Calculated properties

compound  symmetry  case  method  result  experiment
Ga5 Ge1 Zn2  P3m1  -  GGA-PBEsol  formation energy per atom 0.11 eV atom⁻¹  -
C15 ScAl2  Fd-3m  at 5 GPa  GGA-PBEsol  lattice constant a 7.408 Å; calculated density 3.232 g/cc; nearest-neighbor distance averaged over all atoms 2.770 Å; shortest Sc–neighbor distance in the first coordination shell 3.071 Å; first-shell Sc bond distance (max.) 3.208 Å; volume change -4.781 %  ScAl2 (Cu2Mg type, Fd-3m) at ambient pressure: a = 7.58 Å; ScAl2 (Fd-3m) at ambient pressure: density = 3.017 g/cm³ (X-ray density)
ZrTi3Si3Ge  Pm  +3.6% biaxial strain in the (001) plane, other dimensions held  r²SCAN  DOS within ~0.2 eV of EF 0.398 states/eV per atom; E_strain 41.58 meV/atom; mean in-plane stress σ∥ (positive = tensile) 10.88 GPa  -
F4 K1 Na1 Ni1  I4mm  -  PBE+U  maximum site-projected spin moment 1.883 μB  -
Cd1 In1 O4 Sc1  R3m  at p = 2.5 GPa  GGA-PBEsol  lowest ω_opt(Γ) (< 0 if imaginary) 54.00 cm^-1; mean clamped-ion dielectric constant 4.950; long-wavelength index of refraction (isotropic average) 2.225  -
Ca1 I6 Pb2  P3m1  -  PBEsol+D3  volume 38.1 A^3/atom  -
Ge2 S3 Se1  P3m1  -  PET-OMAD-S+D3(BJ) (machine-learned potential)  lowest ω_opt(Γ) (< 0 if imaginary) 25.48 cm^-1  -
Ti4AlSiC2  Pm  at 20 GPa  r²SCAN  DOS within ~0.2 eV of EF 0.346 states/eV per atom  -